DFT results

r2SCAN with HSE06's shift gives amorphous Ge20Sb11Te69 (remark: a learned potential made the glass) a n at 1550 nm of 4.677.

r2SCAN with HSE06's shift predicts that amorphous As20Ge16Te35Se29 (remark: a learned potential made the glass) has a n at 1550 nm of 3.487.

r2SCAN with HSE06's shift predicts that amorphous Sb33Sn15Se52 (remark: a learned potential made the glass) has a n at 1550 nm of 3.882.

r2SCAN with HSE06's shift gives a-Sb₅₉Te₄₁ (remark: a learned potential made the glass) a n at 1550 nm of 5.616.

r2SCAN with HSE06's shift gives a-Si₁₅As₂₃Te₆₂ (remark: a learned potential made the glass) a n at 1550 nm of 3.922.

r2SCAN with HSE06's shift predicts that a-In₆Ge₆As₂₆Se₆₂ (remark: a learned potential made the glass) has a n at 1550 nm of 2.795.

r2SCAN with HSE06's shift gives a-Ge₄₉Te₁₁Se₄₀ (remark: a learned potential made the glass) a n at 1550 nm of 3.908.

r2SCAN with HSE06's shift gives a-Ag₁₃Si₁₀Te₆₇Se₁₀ (remark: a learned potential made the glass) a n at 1550 nm of 4.487.

r2SCAN with HSE06's shift gives a-In₁₂Ge₁₆Te₇₂ (remark: a learned potential made the glass) a n at 1550 nm of 4.308.

r2SCAN with HSE06's shift predicts that amorphous Sb45Te55 (remark: a learned potential made the glass) has a n at 1550 nm of 5.075.

r2SCAN with HSE06's shift predicts that a-Ge₂₁Si₆Sb₂₈Te₄₅ (remark: a learned potential made the glass) has a n at 1550 nm of 4.732.

r2SCAN with HSE06's shift gives a-Sb₅₃Te₂₇Se₂₀ (remark: a learned potential made the glass) a n at 1550 nm of 5.039.

r2SCAN with HSE06's shift gives a-Ge₂₈As₃₇Te₃₅ (remark: a learned potential made the glass) a n at 1550 nm of 4.364.

r2SCAN with HSE06's shift gives a-Ge₂₉Si₁₃Sb₁₉Se₃₉ (remark: a learned potential made the glass) a n at 1550 nm of 3.713.

r2SCAN with HSE06's shift gives a-Ge₂₆As₃₆Se₃₈ (remark: a learned potential made the glass) a n at 1550 nm of 3.167.

r2SCAN with HSE06's shift predicts that amorphous Si17Se83 (remark: a learned potential made the glass) has a n at 1550 nm of 2.304.

r2SCAN with HSE06's shift gives a-Ga₅As₃₀Te₆₅ (remark: a learned potential made the glass) a n at 1550 nm of 4.496.

r2SCAN with HSE06's shift predicts that a-Ge₃₈Sb₂₄Se₃₈ (remark: a learned potential made the glass) has a n at 1550 nm of 4.308.

r2SCAN with HSE06's shift gives a-Si₆Sb₂₃Te₆₀S₁₁ (remark: a learned potential made the glass) a n at 1550 nm of 4.414.

r2SCAN with HSE06's shift gives a-Ge₂₃Te₃₈Se₃₉ (remark: a learned potential made the glass) a n at 1550 nm of 3.139.

r2SCAN with HSE06's shift predicts that a-In₁₆Ge₁₂Te₇₂ (remark: a learned potential made the glass) has a n at 1550 nm of 4.311.

r2SCAN with HSE06's shift gives amorphous Si26As22Ge8Se44 (remark: a learned potential made the glass) a n at 1550 nm of 2.571.

r2SCAN with HSE06's shift gives amorphous Ge7Sb6Te80Se7 (remark: a learned potential made the glass) a n at 1550 nm of 4.628.

r2SCAN with HSE06's shift gives a-Ag₂₁Ge₄₄Te₃₅ (remark: a learned potential made the glass) a n at 1550 nm of 5.129.

r2SCAN with HSE06's shift predicts that amorphous Ge37Te38Se25 (remark: a learned potential made the glass) has a n at 1550 nm of 3.621.

r2SCAN with HSE06's shift gives amorphous Ge38Ga30Te32 (remark: a learned potential made the glass) a n at 1550 nm of 4.290.

r2SCAN with HSE06's shift gives a-Ge₂₃Sb₃₉Te₂₃Se₁₅ (remark: a learned potential made the glass) a n at 1550 nm of 4.928.

r2SCAN with HSE06's shift gives a-Ga₁₅Si₁₉Se₆₆ (remark: a learned potential made the glass) a n at 1550 nm of 2.231.

r2SCAN with HSE06's shift gives a-Ge₃₀As₃₂Te₃₈ (remark: a learned potential made the glass) a n at 1550 nm of 4.574.

r2SCAN with HSE06's shift gives amorphous Sb58Ge5S28Se9 (remark: a learned potential made the glass) a n at 1550 nm of 4.540.

r2SCAN with HSE06's shift gives a-Sn₁₄Si₁₉Te₆₇ (remark: a learned potential made the glass) a n at 1550 nm of 3.849.

r2SCAN with HSE06's shift gives a-Ge₃₅Te₂₉Se₃₆ (remark: a learned potential made the glass) a n at 1550 nm of 3.331.